{"compound": "amorphous In-Ga-Zn oxide (In:Ga:Zn = 10:1:1)", "system": "O atom (neighbours In at 2.12 Å (which has 5 O), In at 2.13 Å (6 O), In at 2.22 Å (4 O), In at 2.52 Å (6 O); 3.56 Å from the defect) at an O vacancy holding one H (charge -1; as H on metal; the missing O was bonded to 3 In; nearest metals In at 1.8 Å, In at 2.2 Å, In at 2.2 Å, In at 2.9 Å and In at 3.6 Å)", "method": "HSE06 ΔSCF on r2SCAN geometries", "remark": "not checked against measurements; a learned potential made the glass; it may ionize in a larger cell; metals trap two of the electrons, and in HSE06 such forms are almost never as stable as charge +1; without the cell's charged background, about 0.2 eV higher per unit of positive charge", "E_B(O 1s) − ⟨E_B(O 1s, defect-free film)⟩ [eV]": -0.71}